Calculated properties

When thermal NiCp2/N2H4 ALD of Ni on Ni(111) (doses: 10 Pa for 2 s then 100 Pa for 10 s, with 5 s purges) is calculated with a mean-field microkinetic model on optB88-vdW//rev-vdW-DF2 (worse than guessing on published processes) (remark: this model missed its lab check; the model has no sink for the precursor's carbon, so any that stays limits growth; no sign that the precursor is stable; saturation is unsure, as dense layers rebuild the surface), the T_max of the ALD window (temperature scan from 50 to 400 °C) is 400 °C.